hexagonal LaPd2Zn3 (P6/mmm, No. 191) | r2SCAN | colour CIELAB (a*): 9